Computed values

- bare Mo(110), band of the symmetric N-H stretch of NH2 bonded to two Mo (2 modes per cell) at the reacting site after the step N2H4 → NH2* + NH2* (N2H4 dissociates at its N-N bond), 1.1 nm² cell: DFT-PBEsol (remark: the product may have lower forms) mean bond length ⟨r⟩ of the stretching bonds 1.028 angstrom
- H$_{3}$O⁺-mediated Si–O bond hydrolysis in Si(OSiH$_{3}$)(OH)$_{2}$–OSiH$_{3}$ (SiO$_{2}$ cluster model) in aqueous solution, no further explicit waters, etchant at 1 mol/L, associative path: PBE0-D3(BJ)/SMD//B3LYP-D4 (remark: this method missed its lab check; with so few waters the barrier may be far off) maximum Gibbs energy rise from the reactants or any minimum to a later transition state at 25 °C 84.9 kJ mol⁻¹, common logarithm of the transition-state theory (TST) rate per bond per second in 1 molar etchant at 25 °C -2.1